Simulation summary

| Crystal | Space group | Case | Theory | Remark | Net spin on the atom (in its Voronoi cell) [electrons] |
|---|---|---|---|---|---|
| diamond cubic silicon | - | silver at a substitutional site (AgSi), charge -1, spin 1, about C3v symmetry, nucleus: Si with 3 Si at 2.32 to 2.35 Å and 1 Ag at 2.46 Å, 2.46 Å from the atom with the most spin, mean of 3 alike | PBEsol on HSE06 geometries | the ground state is unsure | 0.237 |
| 4H-SiC | P63mc | B on Si's site next to O on C's site, 4H polytype, charge 0, spin 1/2, on the hexagonal site of C and the quasi-cubic site of Si, about Cs symmetry, nucleus: Si with 4 C at 1.88 to 1.90 Å, 2.64 Å from the atom with the most spin, mean of 2 alike | PBEsol on HSE06 geometries | - | 0.029 |